Crystal  System  Method  Remark  Thermochemical threshold E_th(0 K) [eV]
gas-phase dissociative electron attachment e⁻ + In(acac) → In + acac⁻  acac: acetylacetonato  B2GP-PLYP-D3(BJ)//ωB97X-D3(BJ)  not checked against measurements  1.23